With r2SCAN, we obtain for BaLaRu<sub>2</sub>O<sub>6</sub> (P4/mmm, tetragonal) a density of 7.505 g/cc, a ⟨d<sub>NN</sub>⟩ of 2.149 Å, a length of lattice vector a of 3.999 Å, a unit cell dimension c of 7.947 Å and a mean distance d<sub>avg</sub> of the 6 nearest atoms from the Ru site of 2.002 Å.

With r2SCAN+D3(BJ), we obtain for HfPt2S6 (C2/m) a density of 6.798 g/cc, a ⟨d<sub>NN</sub>⟩ of 2.407 Å, a length of lattice vector a of 12.79 Å, a b-axis lattice constant of 3.563 Å, a unit cell dimension c of 8.601 Å and a β angle of the conventional unit cell of 108.5 deg.